DFT results

[DFT-PBEsol] D023 ZrAl3 (I4/mmm), (100) surface, 10.0 Å film: mean nearest-neighbour distance = 2.813 Å, film thickness (nucleus to nucleus) = 8.323 Å, minimum distance between any two atoms = 2.778 Å